{"compound": "adsorbed N2O on the Si0.5Ge0.5(100)-2×1 surface with singly H-terminated dimers (one H per dimer atom)", "system": "molecularly adsorbed at 0.82 per nm²", "method": "r2SCAN+rVV10", "remark": "one random arrangement of the alloy; at best metastable, as a reacted form is lower in r2SCAN+rVV10", "shortest nonbonded distance from O of the adsorbed species to Ge of the substrate surface [Å]": 3.47, "largest N-O bond length change, adsorbed minus free molecule [Å]": 0.002, "largest adsorption-induced change in N-N bond length [Å]": -0.001}
{"compound": "N2O adsorbed on germanium (100)-(2×1) terminated with one H per dimer atom", "system": "molecularly adsorbed at 0.78 per nm²", "method": "r2SCAN+rVV10", "shortest nonbonded distance from O of the adsorbed species to Ge of the substrate surface [Å]": 3.41, "largest N-O bond length change, adsorbed minus free molecule [Å]": 0.003, "largest adsorption-induced change in N-N bond length [Å]": -0.001}